Sc6VB8N3 (P-3m1) by r2SCAN → total magnetic moment per atom 0.00 μ_B/atom
TiSnO4 (I41md) by r2SCAN → total magnetic moment per atom 0.00 μ_B/atom
Cu3NiO6 (Cmmm) by r2SCAN (remark: the magnetic order is undecided) → total magnetic moment per atom 0.22 μ_B/atom
TaWC2 (Imm2) by r2SCAN → total magnetic moment per atom 0.07 μ_B/atom
Ho8Bi3O8Te (P4/mmm) by r2SCAN (remark: 4f moments left out) → total magnetic moment per atom 0.00 μ_B/atom
WMo2Tc3Al (P42/mmc) by r2SCAN → total magnetic moment per atom 0.00 μ_B/atom
Lu2W2O9 (Cmce) by r2SCANh → total magnetic moment per atom 0.00 μ_B/atom
PtSiS (Pca21) by HSE06 → total magnetic moment per atom 0.00 μ_B/atom
hexagonal Ag2O (P-3m1) by r2SCAN+rVV10 (remark: the magnetic order is undecided) → total magnetic moment per atom 0.12 μ_B/atom
SrZrTe3 (Pnma) by r2SCAN+rVV10 → total magnetic moment per atom 0.00 μ_B/atom
MgSn2O3 (Pnma) by r2SCAN → total magnetic moment per atom 0.00 μ_B/atom
Zn2Ge2Sb3As (C2) by r2SCAN → total magnetic moment per atom 0.00 μ_B/atom